According to PBE+U, Ba$_{3}$InFeO$_{6}$ [R$\bar{3}$c] has a lattice constant a of 10.36 Å and a lattice constant c of 11.53 Å.
According to PBE, ScInO$_{3}$ [R3c] has an electron effective mass of 0.40 electron masses.